Calculated properties

Q: What does r2SCAN give for Zr4Pt2N (space group Fd-3m)?
A: The E_hull (compound itself excluded from the hull) is 1 meV/atom and the density of states at the Fermi energy is 0.20 per eV per atom.